DFT results

Crystal  Space group  Case  Method  Lattice strain perpendicular to the (001) planes [%]
defect chalcopyrite CdGa2Se4  I-4, #82  -2% biaxial strain in the (001) plane  r2SCAN  2.325
tetragonal ordered HgS0.75Te0.25  I-42m, #121  +2.4% biaxial strain in the (001) plane  PBEsol  -3.674
tetragonal RuNiAl2  P4/mmm, #123  -1.5% biaxial strain in the (001) plane  PBE  1.188
tetragonal Cu2NF  P-4m2, #115  +3% biaxial strain in the (001) plane  PBE  -2.044
tetragonal Na3Ag3O2I2  P-4m2, #115  -2% biaxial strain in the (001) plane  PBEsol  2.273
ScBa2NbO6  P4/mmm  +3% biaxial strain in the (001) plane  PBEsol  -1.672
BaLaCo2O6  P4/mmm  +1% biaxial strain in the (001) plane  PBEsol  -0.964
tetragonal KLiTe  P4/nmm, #129  +1% biaxial strain in the (001) plane  PBE  -0.887